1. stishovite (SiO2) [P42/mnm]: LDA total-energy difference E − E_P6422 -7.35 meV/atom
2. C40 tantalum disilicide: rSCAN (remark: doubtful: it includes the strain energy of another functional's geometry) total-energy difference E − E_P6422 0.01 meV/atom
3. alpha-quartz-type carbon dioxide: MS2 (remark: doubtful: it includes the strain energy of another functional's geometry) total-energy difference E − E_P6422 -179.6 meV/atom
4. chromium disilicide [I4/mmm]: AM05 (remark: doubtful: it includes the strain energy of another functional's geometry) total-energy difference E − E_P6422 -12.66 meV/atom